Calculated properties

With DFT (PBEsol), we obtain for LaNiC$_{2}$ (#38) (remark: without LO-TO splitting) a highest-frequency Γ mode without LO–TO splitting of 1358 cm⁻¹.

With r2SCAN meta-GGA, we obtain for Nb$_{2}$MoZn (#123) (-0.75% [110] uniaxial strain) (remark: without LO-TO splitting) a highest-frequency Γ mode without LO–TO splitting of 254 cm⁻¹.